DFT results

When a (101) slab of LiLuS₂ [I4₁/amd] (9.5 Å thick) is calculated with HSE06, the calculated E_gap is 3.60 eV.
When LaPt2Zn2 [I4/mmm] is calculated with r2SCAN+D3(BJ)-ATM, the ΔE_f is -0.89 eV per atom.
We ran PBEsol on a neutral missing O atom in alpha-cristobalite silica [P4₁2₁2] (24-site supercell) and found that its median energy of optical transitions is 11.88 eV.
We ran r2SCAN+rVV10 on a (112̄0) slab of Mg₇Pd₂Ag [P3m1] (9.2 Å thick) (remark: doubtful: it includes the strain energy of another functional's geometry) and found that its surface energy per unit area is 0.84 J/m2.
When As substituting for Se in Mg2ZnSSe2 [Cmc21] (1 in 16) is calculated with PBEsol, the total magnetic moment per cell is 1 Bohr magnetons and the largest atomic spin magnetic moment is 0.316 Bohr magnetons.
When the (100) surface of YZrBi [I4/mmm] (4.3 Å film) is calculated with mBEEF (remark: doubtful: it includes the strain energy of another functional's geometry), the surface energy per unit area is 1.26 J/m2.
We ran PET-OMat-S (machine-learned potential) on SnGe₆S₅Te₂ [Imm2] and found that its maximum zone-centre phonon frequency ω_max of the modelled cell is 266.8 cm⁻¹.
We ran HSE06 on a (010) slab of bismuth oxide [Pbcn] (10.4 Å thick) and found that its surface energy per unit area is 0.18 J/m2.
When a (110)-oriented slab of Sc₂PdCu₂ (thickness ≈ 12 Å, indices referred to the ordered cell, Au substituted for the outermost Cu) is calculated with r2SCAN, the workfunction is 3.93 eV.
When a (010) slab of silicon [P2₁/m] (d_slab = 11.5 Å, hydrogen termination) is calculated with r2SCAN, the excess energy per unit surface area vs. the bulk and free H₂ molecules is 0.098 J/m2.
We ran r2SCAN on the (110) surface of PtAg [P4/nmm] (5.9 Å film) and found that its electronic density of states near the Fermi level (within about 0.2 eV) is 0.714 states/eV per atom.
We ran r2SCAN on Ba₂Mg₂AlGa [Imma] and found that its average nearest-neighbor distance around Al (CN = 4) is 2.923 Å.
When a (112̄0) slab of TiCoSi₄ [R3̄m] (7.2 Å thick) is calculated with LDA (remark: doubtful: it includes the strain energy of another functional's geometry), the surface energy per unit area is 2.02 J/m2.
We ran r2SCAN+rVV10 on ZrTeS₄ [P2/m] and found that its mean atomic volume is 23.9 A^3/atom.
We ran HSE12 on PdPt₃P₂Te₆ [C2/m] and found that its electronic density of states near the Fermi level (within about 0.4 eV) is 0.233 states/eV per atom.
When an In-for-Hg substitution in MgHg₂SSe₂ [Cmc2₁] (1 in every 12 substituted) is calculated with HSE06, the calculated width of the largest electronic gap close to E_F is 1.192 eV and the calculated energy gap between occupied and unoccupied states is 0.000 eV.
When MAX-phase V₂GaC is calculated with vdW-DF2, the electronic density of states near the Fermi level (within about 0.4 eV) is 0.699 states/eV per atom.
We ran r2SCAN on AgZnTe₂ [I4̄2d] and found that its ΔE_f is -0.23 eV per atom.
When the (11-20) surface of Ba2Pd6CuP [R-3m] (6.8 Å film) is calculated with HSEsol (remark: doubtful: it includes the strain energy of another functional's geometry), the surface energy per unit area is 0.87 J/m2.
We ran r2SCAN on the (10-10) surface of Mg2Eu [P63/mmc] (16.2 Å film) and found that its magnetic moment is 2.55 μB per atom.
When a Se-for-Te substitution (site 4 of 6) in Ge₃Bi₂Te₆ [Cm] (1 in every 18 substituted) is calculated with rVV10, the electronic density of states near the Fermi level (within about 0.4 eV) is 0.232 states/eV per atom.
When Nb₂WSi₂ [P4/mbm] is calculated with PBEsol, the min. optical phonon freq. at Γ (imag. as negative) is 111.3 cm⁻¹.
We ran PET-OMAD-S (machine-learned potential) on Nb₅Ru₃ [P4/mmm] and found that its min. optical phonon freq. at Γ (imag. as negative) is 66.05 cm⁻¹.
When a (112̄0) slab of Pb₄SSe₂Te [R3m] (8.7 Å thick) is calculated with PBEsol, the conduction band minimum below the vacuum level is 3.70 eV.
When a Bi-for-Sn substitution (site 1 of 4) in ordered Sn₀.₂₅Si₀.₂₅Ge₀.₅ [P3m1] (1 in every 12 substituted) is calculated with PBEsol, the ΔE_sub is 0.97 eV.
When a (101) slab of Sc₃RhCo₂ [P4/mmm] (11.8 Å thick) is calculated with HSE06, the magnetic moment is 0.20 μB per atom.
We ran PET-OMAD-S (machine-learned potential) on a Li-for-Au substitution in Hf₃Ir₂Au₃ [P6̄2m] (1 in every 9 substituted) and found that its ΔE_sub is 0.51 eV.
We ran MACE-MPA-0 (machine-learned potential) on an O-for-C substitution (5-fold site) in Ti₂Al₂Hf₂C₅ [R3̄m] (1 in every 15 substituted) and found that its ΔE_sub is -4.80 eV.
We ran PET-OMAD-S (machine-learned potential) on a P-for-Sb substitution (site 1 of 5) in InGa₅AsSb₅ [P3m1] (1 in every 20 substituted) and found that its ΔE_sub is -0.20 eV.
When a Ge-for-Te substitution (3-fold site) in SnSb₂Te₄ [R3̄m] (1 in every 16 substituted) is calculated with r2SCAN+rVV10, the ΔE_sub is 1.10 eV.
When a (101̄0) slab of BaCrS₃ [P6₃/mmc] (22.8 Å thick) is calculated with HSE06, the calculated E_gap is 0.00 eV.
We ran PET-OMAD-S (machine-learned potential) on In₂GaTe₂Se [Imm2] and found that its ΔE_f is -0.31 eV per atom.